{"compound": "gas-phase dissociation BCl2(StBu) → BCl(StBu) + Cl", "method": "PBE0-D3(BJ)//ωB97X-D3(BJ)", "remark": "not checked against measurements", "bond dissociation energy at 0 K [eV]": 4.86}
{"compound": "the gas-phase dissociation PhCHO → Ph + HCO", "system": "parent molecule: benzaldehyde", "method": "ωB97M-V//ωB97X-D3(BJ)", "remark": "not checked against measurements", "bond dissociation energy at 0 K [eV]": 4.22}
{"compound": "gas-phase dissociation ZnMe(OiPr) → ZnMe + OiPr", "method": "ωB97M-V//ωB97X-D3(BJ)", "remark": "not checked against measurements", "bond dissociation energy at 0 K [eV]": 3.80}
{"compound": "gas-phase dissociation GeMe(vinyl) → Ge(vinyl) + CH3", "method": "PBE0-D3(BJ)//ωB97X-D3(BJ)", "remark": "not checked against measurements", "bond dissociation energy at 0 K [eV]": 2.71}
{"compound": "gas-phase dissociation AlMe2(OSiMe3) → AlMe2 + OSiMe3", "method": "PBE0-D3(BJ)//ωB97X-D3(BJ)", "remark": "not checked against measurements", "bond dissociation energy at 0 K [eV]": 5.60}
{"compound": "unimolecular decomposition of PCl2(SH)(g) to PCl(SH)(g) and Cl(g)", "method": "PBE0-D3(BJ)//ωB97X-D3(BJ)", "remark": "not checked against measurements", "bond dissociation energy at 0 K [eV]": 3.22}
{"compound": "gas-phase dissociation GeMe3(OCH2CF3) → GeMe2(OCH2CF3) + CH3", "method": "PBE0-D3(BJ)//ωB97X-D3(BJ)", "remark": "not checked against measurements", "bond dissociation energy at 0 K [eV]": 3.33}
{"compound": "the gas-phase dissociation GeMe3(NH2) → GeMe3 + NH2", "method": "r²SCAN-D4//ωB97X-D3(BJ)", "remark": "not checked against measurements", "bond dissociation energy at 0 K [eV]": 3.55}
{"compound": "the gas-phase dissociation LaMe2(OH) → LaMe2 + OH", "method": "r²SCAN-D4//ωB97X-D3(BJ)", "remark": "not checked against measurements", "bond dissociation energy at 0 K [eV]": 5.12}
{"compound": "gas-phase dissociation ScHEt2 → ScEt2 + H", "method": "CCSD(T)//ωB97X-D3(BJ)", "remark": "not checked against measurements", "bond dissociation energy at 0 K [eV]": 3.35}
{"compound": "the gas-phase dissociation SbH2(tBu) → SbH2 + tBu", "method": "CCSD(T)//ωB97X-D3(BJ)", "remark": "not checked against measurements", "bond dissociation energy at 0 K [eV]": 2.09}
{"compound": "gas-phase dissociation ZrCl3(NEt2) → ZrCl2(NEt2) + Cl", "method": "PBE0-D3(BJ)//ωB97X-D3(BJ)", "remark": "not checked against measurements", "bond dissociation energy at 0 K [eV]": 4.99}
{"compound": "gas-phase dissociation Ru(CO)4(NCMe) → Ru(CO)3(NCMe) + CO", "system": "NCMe: acetonitrile", "method": "r²SCAN-D4//ωB97X-D3(BJ)", "remark": "not checked against measurements", "bond dissociation energy at 0 K [eV]": 1.30}
{"compound": "gas-phase dissociation BH2(NHMe) → BH(NHMe) + H", "method": "ωB97M-V//ωB97X-D3(BJ)", "remark": "not checked against measurements", "bond dissociation energy at 0 K [eV]": 4.57}
{"compound": "the gas-phase dissociation Sb(NMe2) → Sb + NMe2", "method": "ωB97M-V//ωB97X-D3(BJ)", "remark": "not checked against measurements; a ground state's spin is unsure", "bond dissociation energy at 0 K [eV]": 1.88}
{"compound": "gas-phase dissociation AlH(OtBu) → AlH + OtBu", "method": "B2GP-PLYP-D3(BJ)//ωB97X-D3(BJ)", "remark": "not checked against measurements", "bond dissociation energy at 0 K [eV]": 3.61}